DFT results

Crystal	System	Functional	Remark	Result
clean TiN (100) facet	reaction [C4H9S]* + Ru(dmbd)(CO)3 → [C4H9S]Ru(dmbd)(CO)2* + CO (Ru(dmbd)(CO)3 = tricarbonyl(2,3-dimethylbutadiene)ruthenium) at a full inhibitor layer of butanethiol (bound by BuSH → C4H9S* + ½ H2; 5.6 per nm²), 1.78 nm² cell, gas at 10 Pa	transition-state theory on rev-vdW-DF2//r²SCAN+rVV10	not checked against measurements; from a constrained structure, not a true saddle; the reference layer relaxed to a lower form; with estimated vibrations	log10 of the reactive sticking probability at 250 °C -57.1
clean (110) facet of W	reaction Mo(C6H6)2 → C12H11Mo* + H* (by C-H scission) at a full inhibitor layer of aniline (bound by aniline → C6H6N* + ½ H2; 2.0 per nm²), 1.48 nm² cell, gas at 10 Pa	transition-state theory on optB88-vdW//r²SCAN+rVV10	not checked against measurements; a spectator ligand has slipped on or left its metal; a structure isn't fully relaxed; an unconfirmed saddle; other bonds change too; with estimated vibrations	log10 of the reactive sticking probability at 250 °C -8.0
bare Mo(110)	reaction SiH2(NEt2)2 → SiH(NEt2)2* + H* (SiH2(NEt2)2 = bis(diethylamino)silane), 1.12 nm² cell, gas at 10 Pa	transition-state theory on optB88-vdW//r²SCAN+rVV10	r2SCAN+rVV10 missed its lab check on sticking probabilities; an upper limit; no saddle was found	log10 of the reactive sticking probability at 250 °C 0.0
abstraction reaction SiHCl3 + CF3 → SiCl3 + CHF3 in the gas phase	-	transition-state theory with Eckart tunneling on ωB97M-V//ωB97X-D3(BJ)	-	base-10 logarithm of the high-pressure-limit probability of reaction per collision at 100 °C -6.6; base-10 logarithm of the high-pressure-limit probability of reaction per collision at 200 °C -6.2; base-10 logarithm of the high-pressure-limit probability of reaction per collision at 300 °C -5.9; base-10 logarithm of the high-pressure-limit probability of reaction per collision at 400 °C -5.6
TiF4 + CH3OH → Ti(CH3O)F3 + HF (gas-phase protonolysis)	-	transition-state theory with Eckart tunneling on ωB97M-V//ωB97X-D3(BJ)	this method missed its lab check on rates	base-10 logarithm of the high-pressure-limit probability of reaction per collision at 100 °C -7.0; base-10 logarithm of the high-pressure-limit probability of reaction per collision at 200 °C -6.4; base-10 logarithm of the high-pressure-limit probability of reaction per collision at 300 °C -6.1; base-10 logarithm of the high-pressure-limit probability of reaction per collision at 400 °C -5.8
gas-phase ligand exchange MoO2Cl2 + Al(N(CH3)2)3 → MoO2(N(CH3)2)Cl + Al(N(CH3)2)2Cl	-	transition-state theory with Eckart tunneling on ωB97M-V//ωB97X-D3(BJ)	not checked against measurements; overstated, as the saddle lies below the reactants; the pair may be trapped as a complex	base-10 logarithm of the high-pressure-limit probability of reaction per collision at 100 °C -0.1; base-10 logarithm of the high-pressure-limit probability of reaction per collision at 200 °C -1.0; base-10 logarithm of the high-pressure-limit probability of reaction per collision at 300 °C -2.0; base-10 logarithm of the high-pressure-limit probability of reaction per collision at 400 °C -2.8
bimolecular oxidative-addition reaction between RhCl(PF3)2(g) and N2H4(g) producing Rh(NH2)2Cl(PF3)2(g)	-	transition-state theory with Eckart tunneling on ωB97M-V//ωB97X-D3(BJ)	this method missed its lab check on rates; spin-contaminated; needs a change of spin, so may be far slower; may be far slower at low pressure; the pair may be trapped as a complex	log₁₀ reaction probability per collision (100 °C, singlet surface, high-pressure limit) -14.7; log₁₀ reaction probability per collision (200 °C, singlet surface, high-pressure limit) -12.8; log₁₀ reaction probability per collision (300 °C, singlet surface, high-pressure limit) -11.5; log₁₀ reaction probability per collision (400 °C, singlet surface, high-pressure limit) -10.5
clean (110) facet of Ta	reaction BuSH → SBu* + H* (by S-H scission; BuSH = butanethiol), 1.23 nm² cell, gas at 10 Pa	transition-state theory on rev-vdW-DF2//r²SCAN+rVV10	this method missed its lab check on sticking probabilities; an upper limit; no saddle was found	log10 of the reactive sticking probability at 250 °C 0.0